According to GGA-PBE, a sheet of SnPb2Ge3Se6 has an energy of mixing from SnGeSe2 and PbGeSe2 as such sheets of -0.303 meV/atom.